In5P3Sb2 (Imm2) by PET-OMAD-S (machine-learned potential) => incompressibility 53 GPa